Simulation summary

* Cs2Rb3NpS6 (C2/m): r2SCAN+rVV10 formation energy -1.30 eV per atom
* cesium tetraazidopalladate(II) (P2_1/c): r2SCAN shifted to the HSE06 gap onset of direct absorption at 1 per μm 3.13 eV, calculated onset above band gap 0.13 eV, onset of direct absorption at 10 per μm 3.93 eV, direct absorption at 589 nm 0.00 per μm, efficiency of an ideal solar cell 0.5 μm thick by direct absorption 1.5 %
* Lu5Os2O12 (C2/m): DFT-r2SCAN sizes of spin moments (with spin-orbit coupling, Os) 0.66 μB
* Ca2PdPt4Sn3 (P-4m2): DFT-r2SCAN states at Fermi level with spin-orbit coupling 0.37 per eV per atom
* CdI2-type titanium dichloride: r2SCAN+U+rVV10 electron mass (in the ab plane) 4.7 m_e, electron mass (along c) 15 m_e
* Y2Co3 (Immm): DFT-r2SCAN plasma frequency 2.90 eV, rms Fermi velocity 3.39 ×10⁵ m/s, resistivity times mean free path 22.0 ×10⁻¹⁶ Ω m², lowest plasma frequency 1.79 eV, highest plasma frequency 3.43 eV, resistivity times mean free path along best axis 15.1 ×10⁻¹⁶ Ω m²
* CaZn(SO4)2 (P-3): DFT-r2SCAN electron mass (in the ab plane) 0.54 m_e, electron mass (along c) 0.55 m_e
* alpha-potassium ditelluride: r2SCAN + SOC valence spin splitting 0.00 meV, conduction spin splitting 0.00 meV
* Cr2MnFeN (P4/mmm): DFT-r2SCAN magnetisation 0.17 T, spin polarisation at Fermi level 24 %
* Lu3CuO6 (P-1): DFT-r2SCAN volume 12.2 Å³ per atom
* C10H10Br6N2O2U (P-1): r2SCAN+rVV10 field gradient Vzz (O) 0.24 ×10²¹ V/m², field gradient's asymmetry (O) 0.04, quadrupole coupling size (O) 0.146 MHz, highest NQR line (O) 0.044 MHz
* Y2Pt3GaGe4 (P-4m2): DFT-r2SCAN absorption of a small sphere in water (400 to 700 nm) 14 μm²/μm³, absorption of a small sphere in water (700 to 1350 nm) 5.9 μm²/μm³